According to DFT (r2SCAN), an O vacancy with added H near the interface of amorphous HfO2 on amorphous In3GaZn2O8 (2.0 Å into the amorphous HfO2 from interface 1) (remark: one site in one model; a lower structure may be missing; the passivant doesn't stay bonded at the defect; its depth differs with its charge; not checked against measurements) has a H binding energy relative to interstitial H 5.6 Å into a-HfO2, positive if bound, EF at the VBM of a-In3GaZn2O8 of 0.17 eV, a binding energy versus interstitial H 5.6 Å into amorphous HfO2, positive if bound, EF at the center of the a-In3GaZn2O8 band gap of 0.17 eV and a hydrogen binding energy with respect to interstitial H 5.6 Å into amorphous HfO2 (positive = bound), Fermi level at the conduction-band minimum of amorphous In3GaZn2O8 of 0.17 eV.